First-principles data

compound & space group & case & functional & cleavage energy [J/m2] \\
\hline
ZrSeTe & P3m1 & atomically thin sheet, number of layers: 1 & PBE+D3(BJ) & 0.49 \\
PbSb$_2$Te$_4$ & R$\bar{3}$m & atomically thin sheet, 2-layer-thick film & DFT (LDA) & 0.31 \\
PtSSe & P2$_1$/m & atomically thin sheet, 2-layer-thick film & PBE+D3(BJ) & 0.63 \\
In$_2$S$_3$ (indium sulfide) & R$\bar{3}$m & atomically thin sheet, 3-layer-thick film & r²SCAN+D3(BJ) & 0.30 \\